Calculated properties

Compound & Space group & System & Theory & Remark & Result \\
\hline
AlInS$_{3}$ & C2/m & 2D slab, 1L nanosheet & optPBE-vdW & - & cleavage energy 0.31 J/m2 \\
AlMo & - & (100)-oriented film, thickness of about 8 Å, with substitution of the outermost Al by Pt & DFT (r2SCAN) & - & work function 4.05 eV \\
PtRu & P4/nmm & - & WC & doubtful: it includes the strain energy of another functional's geometry & formation energy -0.04 eV/atom \\
In$_{4}$Ag & I4/mmm & - & SCAN+rVV10 & doubtful: it includes the strain energy of another functional's geometry & formation energy 0.01 eV/atom \\